cubic SZn, copper replacing zinc, q = -1 / r2SCAN meta-GGA / average Bader charge of 4 S atoms 2.3 Å from the defect center: -0.92 e / average Bader charge of 11 Zn atoms 3.8 Å from the defect center: 0.93 e
clean In0.5Ga0.5As(110) slab, S atom (bonded to 2 H, and to Ga of the surface) of intact adsorbed H2S, at a coverage of 0.69/nm² / r²SCAN on r²SCAN+rVV10 geometries (remark: the alloy is an ordered stand-in) / ground-state Bader charge of S: -0.13 e / S Bader charge (core-hole state, incl. hole charge): -0.18 e / Bader electrons gained by the adsorbate upon core-hole creation (overestimates the charge transfer): 0.50
fully H-covered Si(111) (one terminal H per top Si), S atom (in ClOS; bonded to O and Cl) of reacted SOCl2 (split into ClOS (on Si) and Cl (on Si)), at a coverage of 0.87/nm² / r²SCAN on r²SCAN+rVV10 geometries (remark: other products may be lower) / ground-state Bader charge of S: 0.80 e
hydroxylated wurtzite ZnO(0001) (5.6 bridging OH/nm²), S atom (bonded to H and C, and to Zn of the surface; donating an H bond to O) of intact adsorbed EtSH, at a coverage of 0.92/nm² / r²SCAN on r²SCAN+rVV10 geometries (remark: the slab has an unscreened polarization field; at best metastable, as a reacted form is lower; a bond of the surface opens) / ground-state Bader charge of S: -0.10 e / S Bader charge (core-hole state, incl. hole charge): -0.11 e / Bader electrons gained by the adsorbate upon core-hole creation (overestimates the charge transfer): 0.27